Simulation summary

| Compound | Symmetry | System | experiment | Method | Remark | Result |
|---|---|---|---|---|---|---|
| ordered ZrIn0.5Al0.25Ga0.25 | Cmmm | (001) biaxial strain, ε_∥ = +2%, ε_⊥ = 0 | - | GGA-PBEsol | - | DOS within ~0.4 eV of E_F 0.699 states/eV per atom; strain energy 12.18 meV atom⁻¹; average in-plane stress (tensile positive) 4.645 GPa |
| HgNi2O4 | Fd-3m | - | - | r²SCAN | - | magnetization M 0.29 μB/atom |
| Pb2HfSrO6 | F-43m | - | - | LDA | - | electron band mass 0.36 mₑ |
| SnCa2O4 | Pbam | (010) in-plane biaxial strain of +3% | unstrained SnCa2O4 (Pbam): band gap = 5.05 eV | PBEsol+D3(BJ) | - | calculated minimum direct band gap 2.466 eV |
| IrNiCu2 | C2/m | +2% biaxial strain in the (100) plane, other dimensions held | - | HSE06 | - | calculated VBM–CBM gap 0.00 eV |
| NbHfPt2S8 | C2/m | - | - | r²SCAN+rVV10 | - | formation energy -1.02 eV/atom |
| Fe2NbMg | Fm-3m | - | - | PET-OMat-S (machine-learned potential) | doubtful: the cell is unstable against strain in DFT | bulk modulus B_0 135 GPa |
| InAgGeS4 | I-4 | - | - | r²SCAN | - | electron band mass 0.26 mₑ |
| SrCa4MgSe6 | C2/m | - | - | PBEsol+D3 | - | calculated VBM–CBM gap 2.31 eV |
| Ta5Mo2 | R-3m | - | - | PET-OMat-S (machine-learned potential) | - | Hill-averaged shear modulus G_H 51.08 GPa; Young's modulus E in the Hill approximation 141.5 GPa; elastic stiffness c11 264.1 GPa; elastic stiffness c12 172.6 GPa; elastic stiffness c13 171.0 GPa; elastic stiffness c33 286.0 GPa |
| Mg2PAs3 | Cmc21 | - | - | GGA-PBEsol | - | calculated minimum direct band gap 0.753 eV |
| MnAs2Se2 | P-3m1 | - | - | vdW-DF-cx | doubtful | electron spin polarization in an energy window around E_F -22.29 % |
| NbAl6 | C2/m | +1.6% uniaxial strain along [001] | - | HSE06 | - | DOS within ~0.2 eV of E_F 0.306 states/eV per atom; strain energy 2.245 meV atom⁻¹; uniaxial stress σ (positive in tension) 2.915 GPa |
| Nb5Ru | Cmmm | +1.5% shear strain between [001] and [100] | - | SevenNet-l3i5 (machine-learned potential) | - | strain energy 0.266 meV atom⁻¹; shear stress σ_s 0.322 GPa |
| RhN2 | Pnnm | - | - | r²SCAN | - | calculated VBM–CBM gap 0.00 eV |
| ordered Rb0.5Li0.5HBrCl | C2 | +2.4% strain applied along the [010] axis | - | HSE06 | - | electron band mass 0.44 mₑ |
| Cd2Mg2CsAs3 | P4mm | - | - | HSE06 | - | density 4.731 g/cc; mean distance to the closest neighbouring atom 2.832 Å; lattice parameter a 4.513 Å; length of lattice vector c 10.88 Å; min. NN distance for Cd 2.698 Å |
| ordered Hg0.75Zn0.25Se0.5Te0.5 | R3m | - | - | PET-OMat-S (machine-learned potential) | - | Hill-averaged shear modulus G_H 13.78 GPa; Young's modulus E in the Hill approximation 36.89 GPa; elastic stiffness c11 58.79 GPa; elastic stiffness c12 27.73 GPa; elastic stiffness c13 25.31 GPa; elastic stiffness c33 68.76 GPa |
| Ru2MoTi | P4/mmm | (100) biaxial strain, ε_∥ = +1.6%, ε_⊥ = 0 | - | GGA-PBEsol | doubtful: the average over energy may be far from the value at the Fermi level itself, and can even change the other way | DOS within ~0.2 eV of E_F 0.779 states/eV per atom |
| AlSc2AgO5 | P3m1 | - | - | B3LYP | - | calculated minimum direct band gap 1.919 eV; optical transition energy (median) 9.191 eV |
| ordered Mg0.25Zn0.75S0.25Te0.75 | Amm2 | +2% strain applied along the [100] axis | - | HSE06 | - | lattice parameter a 4.359 Å; b-axis length 8.555 Å; length of lattice vector c 11.97 Å; density 4.726 g/cc; mean distance to the closest neighbouring atom 2.564 Å; shortest center-to-vertex distance in the Zn coordination polyhedron 2.422 Å |
| Mo2VTi2 | R-3m | - | - | MS2 | - | DOS within ~0.2 eV of E_F 1.282 states/eV per atom |
| Cu2HgPbSe2Te2 | C2 | -1% uniaxial strain along [001] | - | PET-MAD-S 1.6 (machine-learned potential) | - | V/N 28.3 Å3/atom |
| Ni2Se3 | R-3 | - | - | HSE06 | - | DOS within ~0.2 eV of E_F 0.319 states/eV per atom |